First-principles data

r2SCAN gives orthorhombic Ca5PdAu2 in Pbam, No. 55 a reflectance (450 nm) of 58 %, a reflectance (550 nm) of 67 %, a reflectance (633 nm) of 70 % and a reflectance (650 nm) of 70 %.
r2SCAN gives trigonal CaMgAu2Ga2 in P-3m1, No. 164 a reflectance (450 nm) of 45 %, a reflectance (550 nm) of 56 %, a reflectance (633 nm) of 69 % and a reflectance (650 nm) of 69 %.